First-principles data

cristobalite-like germanium diselenide (I-42d), C-on-Ge substitution by DFT-HSE06 (remark: a further charge may be stable) => max. stable charge state q 0.00 e
MgAl2O4 spinel (Fd-3m), interstitial Cr by r2SCAN with HSE06 band edges (remark: a lower state may be missing; the carriers may be the host's own; a charge may not be stable) => max. stable charge state q 4 e
monoclinic gallium(III) oxide, interstitial Fe atom by DD-RSH-CAM (remark: a lower state may be missing; the carriers may be the host's own; a charge may not be stable; a further charge may be stable; this method missed its lab check) => max. stable charge state q 5 e
4H-silicon carbide (P63mc), Cd-on-Si substitution, 2b site, CN = 4 (C), d_avg = 1.89 Å by DD-RSH-CAM => max. stable charge state q 1 e, lower end of the stable charge-state range -2 e
zinc-blende gallium arsenide, Pb-on-Ga substitution by r2SCAN with HSE06 band edges (remark: this method missed its lab check) => max. stable charge state q 1 e, lower end of the stable charge-state range 0.00 e
zinc-blende Ge0.5Si0.5 (F-43m), interstitial As atom by DFT-HSE06 (remark: a lower state may be missing; this method missed its lab check) => max. stable charge state q 1 e, lower end of the stable charge-state range -1 e
2H-tungsten diselenide, Cu-on-W substitution by DD-RSH-CAM (remark: this method missed its lab check) => max. stable charge state q 0.00 e, lower end of the stable charge-state range -2 e
Pb on W's site in free-standing monolayer 2H-WS2 by dielectric-dependent range-separated hybrid r2SCAN (remark: a further charge may be stable) => upper limit of the stable charge-state range 1 e, lowest accessible stable charge state q -2 e
α-germanium selenide, As-on-Ge substitution by r2SCAN+rVV10 with HSE06 band edges (remark: this method missed its lab check) => max. stable charge state q 1 e, lower end of the stable charge-state range -1 e
alpha-germanium, interstitial Mn atom by DFT-HSE06 (remark: a lower state may be missing; a further charge may be stable; this method missed its lab check) => max. stable charge state q 2 e, lower end of the stable charge-state range 0.00 e
ordered PbZr0.5Ti0.5O3 (R3m), Hf-on-Ti substitution by r2SCAN with HSE06 band edges => max. stable charge state q 1 e, lower end of the stable charge-state range 0.00 e
HfZrO4 (Cmmm), Si on O's site, on the 4g site with 1 Hf + 2 Zr neighbours at a mean 2.10 Å by r2SCAN with HSE06 band edges (remark: a further charge may be stable) => max. stable charge state q 6 e, lower end of the stable charge-state range -4 e
wurtzite cadmium sulphide, Sb-on-Cd substitution by DFT-HSE06 (remark: a further charge may be stable; a charge may not be stable) => max. stable charge state q 3 e
cubic diamond (carbon), interstitial Cu atom by DFT-HSE06 (remark: a lower state may be missing; this method missed its lab check) => max. stable charge state q 1 e, lower end of the stable charge-state range -2 e
anatase titanium dioxide (I41/amd), interstitial Li atom by r2SCAN with HSE06 band edges (remark: a lower state may be missing) => max. stable charge state q 1 e, lower end of the stable charge-state range 0.00 e
tetragonal PTO (P4mm), interstitial Cu atom by DD-RSH-CAM (remark: a lower state may be missing; a further charge may be stable; this method missed its lab check) => max. stable charge state q 2 e, lower end of the stable charge-state range 0.00 e